Computed values

With harmonic transition-state theory on RPBE//rev-vdW-DF2, we obtain for Ir(acac)(CO)2* → Ir(CO)2* + acac* on Ir(111) with 15.5 Zn per nm² preadsorbed (1.61 nm² cell, acac: acetylacetonate) (remark: DFT didn't follow the whole path; may be too fast, as any rise to the separated fragments isn't counted; the reactant is unbound in this method, so this means little) a log10 of the forward rate constant in s⁻¹ (200 °C) of -3.8, a log10 of the forward rate constant in s⁻¹ (300 °C) of -0.9 and a log10 of the forward rate constant in s⁻¹ (400 °C) of 1.1.